| compound | case | functional | remark | molecular ΔE_ads (negative for binding) [eV] |
|---|---|---|---|---|
| clean Cu(111) surface | AlCl3 adsorbed on a full inhibitor layer of aniline (bound by aniline → C6H6N* + ½ H2; 5.4 per nm²), supercell area of 1.48 nm² | r²SCAN+rVV10 | not checked against measurements | -0.83 |
| O-terminated TiN(111) (a complete O layer on the sites of the next N layer, H on a third of the O) carrying the product of O-H* + MoO2Br2 → O-MoO2Br* + HBr | H2 adsorbed, supercell area of 0.93 nm² | rev-vdW-DF2//r²SCAN+rVV10 | not checked against measurements; the reference surface relaxed to a lower form | -0.07 |
| clean Ru(0001) surface | triethylaluminium adsorbed on a full inhibitor layer of butanethiol (bound by BuSH → C4H9S* + ½ H2; 5.7 per nm²), supercell area of 1.57 nm² | rev-vdW-DF2//r²SCAN+rVV10 | not checked against measurements | -0.48 |
| clean W(110) surface | tris(methylcyclopentadienyl)yttrium adsorbed on a full inhibitor layer of aniline (bound by aniline → C6H6N* + ½ H2; 2.7 per nm²), supercell area of 1.48 nm² | r²SCAN+rVV10 | not checked against measurements | -1.09 |